DFT results

amorphous InGaZnO4 of low density (4.75 g/cm³), O atom (bonded to 1 Ga and 2 Zn; 3.92 Å from the defect) at interstitial H (charge +1; as a hydroxyl; nearest metals Ga at 2.4 Å, Zn at 2.5 Å, Zn at 2.7 Å, Zn at 2.7 Å and Zn at 3.2 Å); r2SCAN (remark: not checked against measurements; a learned potential made the glass; without the cell's charged background, about 0.2 eV higher per unit of positive charge; with the core hole its sign may differ); initial-state chemical shift of the O 1s binding energy from its mean in the defect-free film: 0.23 eV; O 1s binding energy shift without final-state effects, relative to the same atom in the absence of the defect: 0.13 eV